Computed values

* triclinic CoAuF$_{6}$ (P$\bar{1}$, No. 2): r²SCAN+U+rVV10 nearest neighbours (Co–F) 1.76 Å, nearest neighbours (Au–F) 1.94 Å
* triclinic ErCuW$_{2}$O$_{8}$ (P$\bar{1}$, No. 2): r²SCAN shifted to the HSE06 gap (remark: 4f levels left out) computed onset above band gap 0.20 eV, onset of direct absorption at 10 per μm 3.03 eV, direct absorption at 589 nm 0.00 per μm, efficiency of an ideal solar cell 0.5 μm thick by direct absorption 10.1 %
* tetragonal HfCrGe (I4/mmm, No. 139): r2SCAN interband ε2 (0.5 eV) 25, interband ε2 (0.75 eV) 31, interband ε2 (1 eV) 29, interband ε2 (1.25 eV) 30, interband ε2 (1.5 eV) 24, interband ε2 (2 eV) 20
* SrP2O6 (P21/c): r2SCAN mean electron mass 0.53 m_e
* Na2PbPuCl8 (P2/m): r²SCAN+rVV10 shifted to the HSE06 gap refractive index at 589 nm (along b) 1.83, refractive index at 589 nm (at 26° from c) 1.86, refractive index at 589 nm (at 27° from a) 1.98
* orthorhombic Y$_{6}$RuRh$_{5}$ (Cmmm, No. 65): r2SCAN bulk modulus 118 GPa
* hexagonal Ca$_{6}$GaSb$_{2}$ (P$\bar{6}$2m, No. 189): r²SCAN+rVV10 net spin moment (with spin-orbit coupling) 0.99 μB per formula unit
* monoclinic Rb$_{2}$Au$_{2}$PuSe$_{4}$ (C2/m, No. 12): r²SCAN+rVV10 nearest neighbours (Au–Se) 2.58 Å, nearest neighbours (Pu–Se) 2.87 Å, nearest neighbours (Rb–Se) 3.39 Å
* tetragonal Cu$_{2}$MgO$_{4}$ (I4$_{1}$/a, No. 88): r2SCAN distance to the next valence band 0.15 eV
* cubic Mg$_{3}$Rh$_{2}$Ga (Fd$\bar{3}$m, No. 227): r2SCAN mean Bader charge (Mg) 1.49 e, mean Bader charge (Rh) -2.28 e, mean Bader charge (Ga) 0.11 e
* tetragonal Ra$_{3}$Bi$_{2}$O$_{6}$ (I4/mmm, No. 139): r²SCAN + spin-orbit coupling r2SCAN gap with the coupling 0.84 eV
* Zn7Al (P-6m2): r2SCAN interband ε2 (3 eV) 12, interband ε2 (5 eV) 1.5